Computed values

Calculations on a (111)-oriented surface of Bi12RuO20 (bismuth ruthenium oxide) (I23) with r2SCAN (remark: may be polar) yield a surface formation energy of 0.57 J/m².
Calculations on a (210)-oriented surface of Ti2SnO6 (titanium tin oxide) (Pnnm) with r2SCAN yield a surface formation energy of 1.16 J/m².
With r2SCAN, we obtain for a (201)-oriented surface of V6CoNi intermetallic (Pm-3) (NM calculation) a surface formation energy of 3.14 J/m².
With r2SCAN, we obtain for the (010) surface of Pt8Si2B (C2/m) a surface formation energy of 1.76 J/m².
With r2SCAN, we obtain for a (041)-oriented surface of Hf3InN (hafnium indium nitride) (Cmcm) a surface formation energy of 1.99 J/m².
With r²SCAN+rVV10, we obtain for a (001)-oriented surface of CsAsTe2 (P21/c) a surface formation energy of 0.25 J/m².
Calculations on a (21-30)-oriented surface of Ta2Co3Si (tantalum cobalt silicide) (P63/mmc) with r2SCAN yield a surface formation energy of 2.97 J/m².
Calculations on a (101)-oriented surface of VCoP (vanadium cobalt phosphide) (Pnma) with r2SCAN yield a surface formation energy of 2.50 J/m².
With r2SCAN, we obtain for the (110) surface of MgCo2Mn2O8 (Imm2) a surface formation energy of 1.02 J/m².
With r2SCAN, we obtain for a (0001)-oriented surface of ZrMn6Ga2Sn4 intermetallic (P6/mmm) a surface formation energy of 1.13 J/m².
Calculations on the (100) surface of Zr9Co7In14 (Fm-3m) with r2SCAN (remark: perhaps lowered by a distortion) yield a surface formation energy of 1.40 J/m².
Calculations on a (310)-oriented surface of Y4ZrN5 (yttrium zirconium nitride) (I4/m) with r2SCAN yield a surface formation energy of 1.22 J/m².
With r2SCAN, we obtain for a (10-11)-oriented surface of HoPt4B (holmium platinum boride) (P6/mmm) a surface formation energy of 1.59 J/m².
Calculations on a (001)-oriented surface of Bi2ErO4I (P4/mmm) with r²SCAN+rVV10 (remark: may be polar) yield a surface formation energy of 0.97 J/m².
Calculations on a (001)-oriented surface of La3Al2 intermetallic (Imm2) with r2SCAN yield a surface formation energy of 0.92 J/m².
With r²SCAN+rVV10, we obtain for a (101)-oriented surface of HgZn2Se3 (mercury zinc selenide) (Cc) a surface formation energy of 0.46 J/m².